Calculated properties

ordered GaSb$_{0.5}$As$_{0.5}$ in Cm | r²SCAN | mean separation ⟨d⟩ between antimony and its 4 closest neighbors 2.652 Å | mean separation ⟨d⟩ between arsenic and its 4 closest neighbors 2.524 Å
In$_4$NSb$_2$As in Pm | r²SCAN | mean separation ⟨d⟩ between antimony and its 4 closest neighbors 2.815 Å | mean separation ⟨d⟩ between arsenic and its 4 closest neighbors 2.639 Å